Computed values

With PBEsol, we obtain for neutral V_{Pd} in PdRh2Si2 (space group P4/mbm) (pure-element reservoirs, 30-atom supercell) a defect formation energy of 1.4 eV.
With r2SCAN, we obtain for a neutral Te vacancy in Zr6IrTe2 (space group P31m) (27-atom cell) a density of states within about 0.4 eV of the Fermi level of 0.808 states/eV per atom.
Calculations on Cl substituting for S in Re2STe3 (space group P-1) (1 in 6) with r2SCAN+D3(BJ) yield a lattice constant a of 6.900 Å, a lattice constant b of 6.930 Å, a lattice constant c of 7.074 Å, a mean distance from the doped site to its 3 nearest neighbours of 2.430 Å and a change in volume per atom of -0.519 %.
With r2SCAN+D3(BJ), we obtain for Ba3RhC3N3 (space group P63/m) a theoretical widest gap near the Fermi level of 0.550 eV and a theoretical gap between filled and empty levels of 0.550 eV.
Calculations on Ni3FeP2 (space group C2/c) with SevenNet-0 (machine-learned potential) (remark: without LO-TO splitting) yield a top optical phonon of 441 cm⁻¹.
Calculations on a (001)-oriented surface of MnBiO3 (space group Pnma) (5.4 Å thick) with r2SCAN yield a mean distance to the nearest neighbour of 1.956 Å, a distance between the film's outermost nuclei of 4.070 Å and a shortest distance between two atoms of 1.823 Å.
With PBEsol, we obtain for a (11-20)-oriented surface of Cu3Ni2Pt (space group P-6m2) (7.7 Å thick) a surface energy of 2.1 J/m².
Calculations on AlAg4La5 (space group P4/mmm) with HSE06 yield a theoretical band gap of 0.0 eV.